Calculated properties

Crystal & Space group & Case & Theory & Remark & Highest zone-center phonon [cm-1] \\
\hline
BaCu2Al & R-3m & +1.5% uniaxial strain along [0001] & DFT (PBEsol) & without LO-TO splitting & 324 \\